Calculated properties

With r2SCAN, we obtain for Ba2Nb5O9 in P4/mmm an interband ε$_2$ at 3 eV of 7.0 and an interband ε$_2$ at 5 eV of 5.3.
Calculations on Ag$_3$TeI in R3 with r2SCAN yield a r2SCAN gap without SOC of 1.21 eV.
Calculations on CuMn$_2$P$_2$O$_8$ in P$\bar{1}$ with r2SCAN+U yield a conduction-band effective mass at 16° to the b direction of 4.5 m_0 and a m$_n$* at 16° to the bc-plane normal of 6.9 m_0.
Calculations on PtCs$_2$H$_4$F$_{10}$ in P2$_1$/c with r2SCAN yield a mean Bader effective charge Q$_B$ of Cs of 0.96 e, a mean Bader effective charge Q$_B$ of Pt of 2.02 e, a mean Bader effective charge Q$_B$ of H of 0.75 e and a mean Bader effective charge Q$_B$ of F of -0.69 e.
With HSE06, we obtain for Mg3IrH5 in C2 a calculated direct band gap of 1.80 eV, a calculated band gap including spin-orbit coupling of 0.45 eV and a calculated direct gap E$_g$,dir with spin-orbit coupling included of 1.80 eV.
With r2SCAN, we obtain for Au$_2$PdO$_4$ in P4/ncc an optical dielectric constant (real part, 633 nm) of 5.8 and a dielectric loss factor ε″ at 633 nm wavelength of 7.9.
Calculations on Cr$_4$P$_7$O$_{24}$ in P$\bar{1}$ with HSE06 yield a largest unsigned sphere-projected magnetic moment among chromium sites of 2.37 Bohr magnetons.
Calculations on TaNbTe4 in P-6m2 with r2SCAN+rVV10 yield a resistivity × MFP, worst axis of 189 ×10⁻¹⁶ Ω m² and a degree of spin polarization of the current of -11 %.
Calculations on PtIr$_9$W$_2$ in P4/mmm with r2SCAN yield an avg. Bader vol. (W) of 11.7 Å^3, an avg. Bader vol. (Ir) of 15.0 Å^3 and an avg. Bader vol. (Pt) of 15.2 Å^3.
With r2SCAN+rVV10 shifted to the HSE06 gap, we obtain for C$_8$H$_{20}$Br$_2$N$_2$ in P2$_1$/c a refractive index in the long-wavelength limit of 1.70, a high-frequency dielectric constant of 2.88, a refractive index at 589 nm of 1.72, a birefringence Δn at long wavelengths of 0.010, an optical anisotropy Δn (589 nm) of 0.010 and a ν$_d$ of 47.
With r2SCAN+rVV10, we obtain for orthorhombic GeS$_2$ an energy separation ΔE to the next valence band of 0.00 eV.
With r2SCAN, we obtain for Cu3Zn2Al8 in Cmmm an occupation n_3d per Cu atom of 9.7, a barycentre of the filled part of the Cu 3d band referenced to the Fermi energy of -4.49 eV, an occupation n_3d per Zn atom of 9.9, a barycentre of the filled part of the Zn 3d band referenced to the Fermi energy of -8.54 eV, an occupation n_3p per Al atom of 2.4 and a barycentre of the filled part of the Al 3p band referenced to the Fermi energy of -4.17 eV.